crystal	symmetry	case	theory	remark	result
K2Cu2MnCdS4	P-4m2	2:2 superlattice	MACE-MPA-0 (machine-learned potential)	-	ΔH_f -0.7 eV/atom
AgCuIn2Se2S2	P-4	2:2 superlattice	PET-OMat-S (machine-learned potential)	-	V/N 25 A^3/atom
Ag2CuAl	P4/mmm	-	PET-OMAD-S (machine-learned potential)	-	V/N 15 A^3/atom
Al2B2N2AsP	P3m1	3:3 superlattice	DFT-PBE	-	electron effective mass m* 0.28 m0
VS2	I-42d	-	DFT-PBE	-	largest single-site spin moment (m_max) 1.123 μB
Sn4SSeTe2	Pm	-	DFT (LDA)	-	computed bandgap energy 0.3 eV
Bi2SeTe2	-	isolated sheet	DFT-r2SCAN	doubtful	electron affinity (EA) 4.7 eV
CoPtNi4Cu2	P3m1	2:2 superlattice	DFT-PBEsol	-	V/N 11 A^3/atom
LaThZn4	Pmmm	1:1 superlattice	DFT-r2SCAN	-	D_calc 7.963 g/cm3; average nearest-neighbor distance 2.810 angstrom; a-axis length 3.642 angstrom; b 4.569 angstrom; lattice parameter c 7.925 angstrom; mean nearest-neighbour (NN) distance of thorium for a coordination number of 14 3.257 angstrom
GaInNAs	P3m1	-	PET-OMat-S (machine-learned potential)	-	K_0 67 GPa
In2NaLiO2	P4/mmm	1 + 1 superlattice	DFT-PBE	-	D_calc 5.108 g/cm3; average nearest-neighbor distance 2.257 angstrom; a-axis length 3.245 angstrom; lattice parameter c 9.004 angstrom; mean nearest-neighbour (NN) distance of lithium for a coordination number of 4 2.294 angstrom; mean nearest-neighbour (NN) distance of sodium for a coordination number of 4 2.294 angstrom
PtS2	-	sheet	r2SCAN+D3(BJ)+SOC	-	computed min. direct gap 2.103 eV